Crystal & Symmetry & System & Method & Remark & Isotropic ¹⁷O hyperfine coupling a [MHz] & Axial ¹⁷O hyperfine coupling b (A∥ = a + 2b) [MHz] & Quadrupole coupling eQVzz/h of ¹⁷O [MHz] & Net spin on the atom (in its Voronoi cell) [electrons] \\
\hline
monoclinic HfO$_{2}$ & P2$_{1}$/c & nearest-neighbor $\mathrm{Lu_{Hf}}$–$\mathrm{W_{Hf}}$ pair, charge 0, spin 1/2, about C1 symmetry, nucleus: O with 1 W at 2.12 Å and 3 Hf at 2.17 to 2.27 Å, 2.12 Å from the atom with the most spin & DD-PBE0 on HSE06 geometries & - & -0.39 & -4.95 & -2.39 & 0.038 \\
alpha-Al2O3 & R-3c & Cl on O's site next to F on O's site, charge +1, spin 1/2, about C1 symmetry, nucleus: O with 4 Al at 1.83 to 2.04 Å, 2.04 Å from the atom with the most spin & DD-PBE0 on HSE06 geometries & this charge is never the stable one & -131 & -10.9 & 3.10 & 0.087 \\